Simulation summary

Compound & System & Method & Remark & Electronic energy of the fourth intermediate relative to the separated reactants (with the bond broken and nothing in its place) [kJ/mol] & Electronic energy of the product complex relative to the separated reactants [kJ/mol] \\
\hline
GeF$_{3}$-SnH$_{3}$ + HO$_{2}$⁻ reaction in aqueous solution (Ge–Sn bond oxidation, GeSn cluster model) & 3 further explicit waters, etchant at 1 mol/L, multistep oxidation & ωB97M-V/SMD//B3LYP-D4 & this method missed its lab check & -116.4 & -492.0 \\